crystal	symmetry	system	method	result
Al1 Ga1 In2 O6	P$\bar{6}$m2	under biaxial strain of +2% in the (0001) plane	r²SCAN	lowest optical phonon at the zone centre (negative if imaginary) 92.65 cm⁻¹
C2 K2 O6 Sr1	R$\bar{3}$m	-	PBEsol	lowest optical phonon at the zone centre (negative if imaginary) 62.41 cm⁻¹; mean electronic relative permittivity 2.549; long-wavelength refractive index (mean over directions) 1.596; birefringence (extraordinary less ordinary index) -0.163